DFT results

PbHgSnS3 in P3m1 was studied in BLYP, where its calculated electronic band gap equals 0.00 eV. YZrF6 in Fm-3m (under uniaxial strain of +1% in the [110] direction) was studied in PBEsol, where its average volume per atom equals 19.4 Å^3/atom. Within PBEsol, Y3Zn2Ga in P4/mmm is found to have a DOS within ~0.2 eV of E_F of 0.890 states/eV per atom, a shear modulus (VRH average) of 37.60 GPa, a polycrystalline Young's modulus (Hill) of 95.53 GPa, a C11 of 98.67 GPa, a C12 of 51.11 GPa and a C13 of 56.32 GPa. Within r²SCAN, B4As3P in P-43m is found to have a m_h* (harmonic average over directions) of 0.237 m0, a highest Gamma-point phonon wavenumber of the calculated cell of 758.5 cm-1 and a ΔE_mix vs. F-43m BP and F-43m BAs of 11.50 meV atom⁻¹. SrNbSbO6 in Cm was studied in MS1 (remark: doubtful: it includes the strain energy of another functional's geometry), where its formation energy per atom equals -2.43 eV/atom. La2OSe2 in Ibam was studied in LDA, where its average volume per atom equals 23.2 Å^3/atom. BeCd2Zn2Se5 in Imm2 was studied in PET-MAD-S 1.6 (machine-learned potential), where its average volume per atom equals 23.8 Å^3/atom. Within r²SCAN, ordered Sn0.5Si0.5O2 in P2221 is found to have an electron effective mass of 0.65 m0. ScZn3AlO6 in R3m was studied in r²SCAN, where its calculated minimum direct band gap equals 2.607 eV. KMg2BO3Cl2 in R32 was studied in r²SCAN, where its average volume per atom equals 21.3 Å^3/atom. Within r²SCAN-L, YPd6Al in P4/mmm (remark: doubtful: it includes the strain energy of another functional's geometry) is found to have a formation energy per atom of -0.70 eV/atom. ordered Hf1.5Zr0.5Sn in P-4m2 (-1.5% biaxial strain parallel to (001)) was studied in PBEsol (remark: without LO-TO splitting), where its highest Γ-point phonon frequency equals 237 cm-1.